DFT results

compound; system; functional; remark; segregation energy from its most stable site in bulk Ru (negative if bound) (most stable site) [eV]
Sc at the (11-21)[1-100] symmetric tilt grain boundary in hcp Ru; 1.19 solute atoms per nm²; DFT (PBEsol); the same calculation in r2SCAN missed its lab check; -0.61